DFT results

Q: What does DFT (PBEsol) give for PbAs2O6 [P-31m, no. 162]?
A: The elastic constant C44 is 49.26 GPa, the Poisson's ratio (Hill average) is 0.301, the longitudinal speed of sound in a polycrystal is 5.508 km/s, the transverse speed of sound in a polycrystal is 2.940 km/s and the elastic Debye temperature is 416.0 K.

Task: estimate the rVV10 result for neutral Se on the Mo site (site 4 of 4) in ordered MoSe1.25S0.75 [P1, no. 1] (24-atom cell, from the pure elements) (remark: doubtful: it includes the strain energy of another functional's geometry).
Answer: formation energy 5.53 eV

Q: What does PBE+D3(BJ) give for a sheet of HfZrSe3Te [Pm] (3 layers)?
A: The work function is 4.98 eV.

Q: What does rSCAN give for a Zr substitutional on Ba in Ba3C [P63/mcm, no. 193] (16.7% Zr)?
A: The density of states within about 0.4 eV of the Fermi level is 0.926 states/eV per atom.

Task: estimate the DFT (r2SCAN) result for the PtNiGeSi (100) surface [Pmn21, no. 31] (10.7 Å film).
Answer: work function 4.84 eV

Q: What does DFT (PBEsol) give for the Mg3Cu5 (010) surface [Amm2, no. 38] (6.0 Å film)?
A: The mean distance to the nearest neighbour is 2.537 Å, the distance between the film's outermost nuclei is 4.948 Å and the shortest distance between two atoms is 2.470 Å.

Q: What does DFT (PBE) give for the CuAl3 (111) surface [Pm-3m, no. 221] (11.4 Å film) (remark: doubtful)?
A: The density of states within about 0.2 eV of the Fermi level is 0.388 states/eV per atom.

Task: estimate the DFT (PBEsol) result for the (11-20) surface of In3Ga2P3As2 [R3m] (4.1 Å film).
Answer: surface energy 0.52 J/m2

Task: estimate the PBEsol+D3 result for the ZnSnO3 (001) surface [C2/m, no. 12] (18.0 Å film).
Answer: ionization energy 7.60 eV

Q: What does DFT (PBEsol) give for the AgTlTe (010) surface [Pnma, no. 62] (4.9 Å film)?
A: The electron affinity is 3.25 eV.

Task: estimate the HSE06@PBE result for the RbLaO2 (11-20) surface [R-3m, no. 166] (5.6 Å film).
Answer: electron affinity 1.15 eV

Q: What does PBE+D3(BJ) give for an ultrathin sheet of 1T-SnS2 (2 layers)?
A: The hole mass (harmonic mean over directions) is 0.435 m_e.